Calculated properties

compound  symmetry  method  states at Fermi level with spin-orbit coupling [per eV per atom]
trigonal PdPt3Cu2  P-3m1  r²SCAN  0.81
tetragonal Ba8Au5F  I-4  r²SCAN  0.69